Computed values

Crystal  System  Functional  Energy of mixing from Hf2Zr2Se3S5 and Hf2Zr2Te5Se3 as such sheets [meV/atom]
Hf2Zr2TeSe3S4  sheet  SevenNet-l3i5 (machine-learned potential)  -5.825